Computed values

When the (11-20) surface of Nb2CN (space group P3m1) (9.9 Å film) is calculated with DFT-PBE, the work function Φ is 3.83 eV.